Ga-I, (100) surface plane / r2SCAN / surface energy: 0.60 J m-2 [measured: Ga (Cmce): mean surface energy 0.77 J/m² (293 K)]
Ba2Cu2ThTe5 (space group C2/m) / r2SCAN / modulus of rigidity (G): 20 GPa / Young's modulus (Y): 52 GPa
μ-Nb6Co7 / r2SCAN / V/N: 13.9 Å³ per atom
Rh3ZnAl2 (space group P-3m1), (01-12) surface plane / the study of adsorption in HSE06 (starting from r2SCAN's structures) / HSE06 adsorption energy of H: -0.53 eV / ΔE_ads(CO) at the HSE06 level: -1.985 eV / HSE06 adsorption energy of H relative to that of CO: 1.45 eV
NaTaO3 (space group Pnma) / HSE06 / theoretical min. direct gap: 3.83 eV / theoretical band gap with SOC: 3.83 eV [measured: band gap 4.0 eV (perovskite, powder, solid-state synthesis at 850 °C), band gap 4.1 eV (orthorhombic, direct)]
Ca2Pt7AlP3 (space group I-4m2) / r2SCAN / magnetic moment: 0.00 μ_B/atom
Ac3Cd2In3 (space group Cmcm) / r2SCAN / bulk modulus B0: 48 GPa
Ce2FeO5 (space group Pnma) / r2SCAN+U / ΔEf: -3.13 eV per atom